Simulation summary

Calculations on a neutral tellurium antisite on the germanium site (Te_Ge) in Ag₂GeTe₃ [Cm] (vs. pure elements, 30 atoms/cell) with MS-PBEl (remark: doubtful: it includes the strain energy of another functional's geometry) yield a formation energy of 0.91 eV.
Calculations on a neutral In vacancy (site 1 of 3) in In3AlAs2Sb2 [P1] (32-atom cell, from the pure elements) with r²SCAN+D4 (remark: doubtful) yield a formation energy of 2.77 eV.
With PET-OMAD-S (machine-learned potential), we obtain for a neutral germanium monovacancy (V_Ge) in Sr₄GeS₅ [I4] (vs. pure elements, 40 atoms/cell) a formation energy of 1.52 eV.
Calculations on a neutral germanium monovacancy (V_Ge) in Sr₂Ga₂Ge [C2/m] (vs. pure elements, 30 atoms/cell) with DFT-r2SCAN yield a formation energy of 2.21 eV.
With DFT-PBEsol, we obtain for a neutral Zn vacancy (11-fold site) in Sr2Ca2Zn3 [R-3m] (28-atom cell, from the pure elements) a formation energy of 0.65 eV.
With PET-OMat-S (machine-learned potential), we obtain for a neutral Rh-on-Pd antisite in RhPd2In4 [I4/mmm] (28-atom cell, from the pure elements) a formation energy of 0.11 eV.
Calculations on a neutral gold antisite on the platinum site (Au_Pt) (site 2 of 2) in Pt₄AuZn₁₀ [C2/m] (vs. pure elements, 45 atoms/cell) with DFT-r2SCAN yield a formation energy of 0.78 eV.
With DFT-HSE06, we obtain for a neutral oxygen monovacancy (V_O) (site 2 of 4) in LiFeSiO₄ [Pc] (vs. pure elements, 28 atoms/cell) a formation energy of 5.19 eV.
With DFT-r2SCAN, we obtain for neutral interstitial boron (Bᵢ) in CaIn₆Ga [P4/mmm] (vs. pure elements, 32 atoms/cell) a formation energy of 1.63 eV.
Calculations on a neutral nickel antisite on the cobalt site (Ni_Co) in Zr₂CoNi₃Si₄ [P4̄m2] (vs. pure elements, 40 atoms/cell) with MACE-MPA-0 (machine-learned potential) yield a formation energy of -0.01 eV.
With DFT-r2SCAN, we obtain for a neutral molybdenum antisite on the aluminum site (Mo_Al) (next to 6 Al, 2 Cu, 2 Mo and 2 W) in WMo₃Cu₂Al₁₀ [Cmmm] (vs. pure elements, 32 atoms/cell) a formation energy of 2.22 eV.
Calculations on a neutral titanium monovacancy (V_Ti) (site 3 of 3) in LiTi₃O₆ [R3] (vs. pure elements, 40 atoms/cell) with MACE-MPA-0 (machine-learned potential) yield a formation energy of 3.50 eV.
With rVV10, we obtain for a neutral molybdenum antisite on the tantalum site (Mo_Ta) (site 2 of 3) in Ta₃MoS₇Se [R3m] (vs. pure elements, 36 atoms/cell) a formation energy of 0.64 eV.
Calculations on a neutral magnesium monovacancy (V_Mg) in MgGa₆Al [P4/mmm] (vs. pure elements, 32 atoms/cell) with r²SCAN+SOC yield a formation energy of 0.37 eV.
Calculations on a neutral ruthenium monovacancy (V_Ru) in SrRuAgP [P4/nmm] (vs. pure elements, 32 atoms/cell) with DFT-r2SCAN yield a formation energy of 2.07 eV.
Calculations on a neutral carbon monovacancy (V_C) in Zr₄AlC₂Sb [P6̄m2] (vs. pure elements, 32 atoms/cell) with PET-MAD-S 1.6 (machine-learned potential) yield a formation energy of 3.32 eV.